Computed values

Crystal; Space group; System; Method; Remark; Density of states within about 0.2 eV of the Fermi energy [states/eV per atom]
SrLa4; I4/mmm; (101) surface, 11.0 Å film; DFT-HSE06; doubtful; 1.456